Calculated properties

r²SCAN+rVV10 run on monoclinic AgTl3Te2 [P21/c, No. 14], Pb atom occupying a Tl lattice site (12-fold site), sublattice concentration 1/12 finished: ΔE_sub = 0.7 eV